At the r2SCAN+D3(BJ) level, the (311) L12 NbRu3 surface (t_film = 7.0 Å) shows a density of states within about 0.2 eV of the Fermi level of 1.011 states/eV per atom.
At the r²SCAN level, a slab cut parallel to the (100) plane of Zr2PdH2 (zirconium palladium hydride) (film thickness ~8 Å) shows a density of states within about 0.2 eV of the Fermi level of 0.813 states/eV per atom.
According to HSE06, the (110) surface of La-Y-Ru-Pd compound LaYRuPd [F-43m] (t_film = 7.4 Å) has a density of states within about 0.2 eV of the Fermi level of 0.407 states/eV per atom.
At the LDA level, the (11-20) surface of MgYAlGe2 [P3m1] (6.4 Å film) shows a density of states within about 0.2 eV of the Fermi level of 0.387 states/eV per atom.
At the HSE06 level, the (110) surface of TaNbCrFe [P4mm] (4.3 Å film) shows a density of states within about 0.2 eV of the Fermi level of 0.636 states/eV per atom, a spin polarisation near the Fermi level of -16.37 % and a largest spin moment on one atom of 2.975 μB.
According to rMS-RPBEl, the La-Sc-Rh compound LaSc5Rh4 [P4/mmm] (remark: doubtful) has a density of states within about 0.2 eV of the Fermi level of 0.596 states/eV per atom.
At the r2SCAN+D3(BJ)+SOC level, the (10-11) surface of Ba2Sr7 [P-3m1] (10.5 Å film) shows a density of states within about 0.2 eV of the Fermi level of 1.536 states/eV per atom.
According to PBEsol, TiNb2Ga2 [P4/mbm] has a density of states within about 0.2 eV of the Fermi level of 0.786 states/eV per atom, a shear modulus (Hill average) of 104.9 GPa, a Young's modulus (Hill average) of 259.8 GPa, an elastic constant C11 of 287.2 GPa, an elastic constant C12 of 90.48 GPa and an elastic constant C13 of 118.2 GPa.